Computed values

demicheleite-(Cl) (BiClS) (+1% biaxial strain in the (001) plane, other dimensions held) was studied in DFT-r2SCAN, where its average electron effective mass equals 0.68 mₑ.
C3Nb2Ta (Immm, #71) (+1.5% biaxial strain in the (001) plane, other dimensions held) was studied in DFT-PBE, where its density of states N(E) averaged over approximately E_F ± 0.2 eV equals 0.355 states/eV per atom, its elastic strain energy equals 11.33 meV atom⁻¹ and its average of the two in-plane principal stresses (tension taken as positive) equals 10.50 GPa.
GeMnSb2Se4Te (Cm, #8) was studied in DFT-r2SCAN, where its calculated band gap E_g equals 0.00 eV.
Within DFT-PBE, WAl5 (P6322) is found to have an atomic volume of 15.5 Å3/atom.
ordered PbZr0.5Ti0.5O3 (Amm2, #38) was studied in DFT-PBE, where its hole effective mass (harmonic mean over directions) equals 0.543 mₑ.
VFe2Sn (Fm-3m) was studied in WC (remark: not the ground state), where its density of states N(E) averaged over approximately E_F ± 0.2 eV equals 1.066 states/eV per atom, its ⟨v_F⟩ equals 1.446 10⁵ m/s, its near-E_F spin polarization equals 67.94 % and its largest single-site spin moment (m_max) equals 0.679 μ_B.
When unstrained AlSb (F-43m) is measured, the smallest direct gap is 2.3 eV (300 K). Within PBE0, zincblende AlSb (+1.6% uniaxial strain along [110]) is found to have a calculated direct gap E_g,dir of 2.656 eV.
ordered PbZr0.6Ti0.4O3 (Cm, #8) (-1% uniaxial strain along [100]) was studied in DFT-PBEsol, where its longest Pb–X distance (X = first-shell neighbor) equals 3.164 Å and its avg. transverse strain ε_T equals 0.546 %.
rocksalt HLi (-1% biaxial strain in the (001) plane) was studied in GW (G0W0@PBE), where its calculated direct gap E_g,dir equals 4.768 eV.
Within rev-vdW-DF2, Ge2SbScSe5 (P3m1, #156) is found to have a hole effective mass (harmonic mean over directions) of 0.814 mₑ.
Co2Si (P-62m, #189) was studied in DFT-PBEsol, where its density of states N(E) averaged over approximately E_F ± 0.2 eV equals 0.897 states/eV per atom, its near-E_F spin polarization equals -45.98 % and its largest single-site spin moment (m_max) equals 1.034 μ_B.
O6RuSr2Ti (I4/m, #87) was studied in DFT-r2SCAN, where its D_calc equals 5.789 g/cm^3, its average distance from each atom to its closest neighbor equals 2.099 Å, its cell length a equals 5.538 Å, its c-axis lattice parameter equals 7.859 Å and its mean distance between the titanium site and the 6 closest atoms equals 1.953 Å.
Within PET-OMat-S (machine-learned potential), AsCoCr (P4/nmm, #129) is found to have an atomic volume of 13.1 Å3/atom.
Within DFT-PBEsol, Ba3C (P63/mcm) is found to have a density of states N(E) averaged over approximately E_F ± 0.2 eV of 0.867 states/eV per atom.
BiLiO3 (R-3c, #167) was studied in DFT-PBE, where its softest optical mode frequency at q = 0 (negative if unstable) equals -156.9 1/cm.
CdMgO3Zn (P3m1, #156) (-0.75% uniaxial strain along [1-100]) was studied in GLLB-SC (remark: doubtful), where its hole effective mass (harmonic mean over directions) equals 1.366 mₑ.
O4SiTi (C2, #5) (+1% biaxial strain in the (001) plane) was studied in HSEsol, where its calculated band gap E_g equals 5.40 eV.
NiPtV (Pmmm, #47) (-1.5% biaxial strain in the (001) plane) was studied in DFT-PBEsol, where its longest Ni–X distance (X = first-shell neighbor) equals 2.814 Å and its strain along the (001) plane normal equals 1.227 %.
GeN4Sn2 (P21/m, #11) (+1.8% shear strain between [100] and [010]) was studied in DFT-PBEsol, where its average distance from each atom to its closest neighbor equals 1.923 Å, its shortest bond length from N to its first coordination sphere equals 1.833 Å and its longest N–X distance (X = first-shell neighbor) equals 2.061 Å.
ordered Na0.5Li0.5TaSe3 (R3, #146) was studied in DFT-r2SCAN, where its hole effective mass (harmonic mean over directions) equals 0.616 mₑ.
CdO2Sn (Pm, #6) was studied in rev-vdW-DF2, where its average electron effective mass equals 0.59 mₑ.
Within DFT-PBE, Be2CCaS (P3m1, #156) (+2.4% biaxial strain in the (0001) plane) is found to have an atomic volume of 13.5 Å3/atom.
SSeTi (P-3m1, #164) was studied in r²SCAN+SOC, where its D(E_F) equals 0.165 states/eV per atom.
Within HSE06@PBE, perovskite F3KMg (Pm-3m, #221) is found to have a calculated band gap E_g of 9.53 eV.